Simulation summary

With LDA (VWN), we obtain for tetragonal MnPt (P4/mmm, no. 123) (uniaxial [001] strain of +1.6%, laterally clamped) a net magnetization of 0.00 μB/atom.